Compound & Space group & System & Functional & Remark & Result \\
\hline
bixbyite In2O3 & Ia-3 & interstitial As, charge +3 & GGA-PBEsol & rough, as an atom is too loosely held to be harmonic & stretching force constant between As and O (the 3 nearest O) 11.9 eV/Å²; stretching force constant between As and O (the 4th to 6th nearest O) -0.3 eV/Å² \\
a free-standing (001) film of 6 cation layers cut from β (C2/m) Ga2O3 & - & indexed on a 12.2 × 3.0 × 5.8 Å cell, 2×1 cell, with 1 × (3 O replaced by 2 N) on each face per 37 Å² cell & r2SCAN+rVV10 & not checked against measurements & mean cation Bader charge in cation layer 1 (counted from the surface, mean of both faces) 1.76 e; mean cation Bader charge in cation layer 2 (counted from the surface, mean of both faces) 1.92 e; mean cation Bader charge in cation layer 3 (counted from the surface, mean of both faces) 1.95 e \\
the aqueous cleavage of the Si-O bond of SiF3-OSO2OH (a cluster model of SiO2 in sulfuric acid) by acid hydrolysis with H3O⁺ & - & 3 further explicit waters, etchant at 1 mol/L, associative path & PBE0-D3(BJ)/SMD//B3LYP-D4 & this method missed its lab check; a lower path may exist; probably too high, as the hydronium must stay beside the bond & Gibbs energy barrier at 25 °C (largest rise from the reactants or any minimum reached first) 31.3 kJ/mol; log10 of the Eyring rate per bond in s⁻¹ (25 °C, 1 mol/L of etchant) 7.3 \\
formation of the CO⁺/Ru(CO)⁻ ion pair in electron collisions with free Ru(CO)2 molecules & - & - & PBE0-D3(BJ)//ωB97X-D3(BJ) & not checked against measurements & thermochemical threshold energy at 0 K 14.80 eV \\
clean Ru(0001) surface & - & surface Ru atom (bonded to 9 Ru, and to C of the adsorbate; level with the adsorbate-free surface's top heavy atom; one of 3 alike) beside the adsorbed product of the step InMe3 → InMe2* + Me*, coverage 0.99 per nm² & r2SCAN+rVV10 & the product may have lower forms & shortest bond length Ru-Ru 2.59 Å; longest bond length Ru-Ru 2.73 Å; bond length Ru-C (to the adsorbate) 2.28 Å \\
low quartz (SiO2) & - & B at the Si position paired with N at the O position, charge 0, spin 1, about C1 symmetry, nucleus: Si with 3 O at 1.59 to 1.60 Å and 1 N at 1.78 Å, 1.78 Å from the atom with the most spin & DD-PBE0 on HSE06 geometries & the ground state is unsure; HSE06, which gave the structure, may spread the hole too far & net spin on the atom (in its Voronoi cell) 0.011 electrons \\
first intermediate in the aqueous oxidation of the Si-Si bond of Si(OH)3-SiH3 (a cluster model of silicon) by H2O2 & - & 3 further explicit waters, etchant at 1 mol/L, multistep oxidation; at this point: adduct & B3LYP-D4/C-PCM & - & Si-Si distance (bond to the leaving group) 2.376 Å \\
amorphous InGaZnO4 with a low mass density of 5.53 g cm⁻³ & - & O atom (bonded to 2 Ga and 1 Zn; 1.92 Å from the defect) at interstitial H (charge +1; as a hydroxyl; nearest metals Ga at 2.4 Å, In at 2.7 Å, Ga at 2.8 Å, Zn at 2.9 Å and Ga at 2.9 Å) & HSE06 on r2SCAN geometries & such values missed their lab check; a learned potential made the glass; the sign means little, as η is near 1 & quadrupole coupling C_Q of ¹⁷O -4.03 MHz \\